Calculated properties

LDA predicts that YAlSi (I4₁md, No. 109) has a mean density of states in a window of roughly ±0.2 eV centred on E_F of 0.120 states/eV per atom.

PBEsol predicts that a (112̄0)-oriented CoPdNi₂ surface (R3m, No. 160) (slab thickness = 7.7 Å) has a mean density of states in a window of roughly ±0.2 eV centred on E_F of 1.426 states/eV per atom, a spin polarisation near the Fermi level of -72.73 % and a largest single-site spin moment (m_max) of 1.981 Bohr magnetons.

SOGGA gives a (100)-oriented Ti₂IrGe₂ surface (P4/mnc, No. 128) (slab thickness = 12.8 Å) a mean density of states in a window of roughly ±0.2 eV centred on E_F of 0.639 states/eV per atom.

PBEsol gives a (010)-oriented HfTi₇N₄ surface (Imm2, No. 44) (slab thickness = 10.4 Å) a mean density of states in a window of roughly ±0.2 eV centred on E_F of 0.773 states/eV per atom.

r2SCAN gives a (100)-oriented InAu₂Sb surface (Pmmn, No. 59) (slab thickness = 4.3 Å) a mean density of states in a window of roughly ±0.2 eV centred on E_F of 0.645 states/eV per atom.

HSE03 predicts that a (101̄0)-oriented Ba₂Al surface (P6̄2m, No. 189) (slab thickness = 22.7 Å) has a mean density of states in a window of roughly ±0.2 eV centred on E_F of 0.982 states/eV per atom.

r2SCAN gives a (101)-oriented Ti₅GeSb₂ surface (I4/mcm, No. 140) (slab thickness = 11.5 Å) a mean density of states in a window of roughly ±0.2 eV centred on E_F of 0.967 states/eV per atom.

HSE06 gives a (101̄0)-oriented PtNi₃ surface (R3̄m, No. 166) (slab thickness = 6.8 Å) a mean density of states in a window of roughly ±0.2 eV centred on E_F of 0.325 states/eV per atom, a spin polarisation near the Fermi level of -25.03 % and a largest single-site spin moment (m_max) of 1.306 Bohr magnetons.